Compound, Case, Functional, Remark, Result
"Br-substituted β-Si₃N₄(0001) (rearranged, initially clean, 4.0 N replaced per nm², 3 Br per replaced N)", 1.50 nm² slab cell, r²SCAN+rVV10, "a rebuilt layer, which a real surface needn't reach", mean Bader charge before the modification (lifted surface Si bonded to 3 Br of the added atoms) 3.09 e; mean Bader charge after the modification (lifted surface Si bonded to 3 Br of the added atoms) 2.86 e
"initially bare α-quartz SiO2(0001), closed by siloxane bridges, after replacing 1.4 O per nm² by S", 1.44 nm² slab cell, r²SCAN+rVV10, -, mean Bader charge before the modification (surface Si bonded to 1 S of the added atoms) 3.35 e; mean Bader charge after the modification (surface Si bonded to 1 S of the added atoms) 3.23 e; mean length of the intact back bonds to O before the modification (surface Si bonded to 1 S of the added atoms) 1.612 Å; mean length of the intact back bonds to O after the modification (surface Si bonded to 1 S of the added atoms) 1.617 Å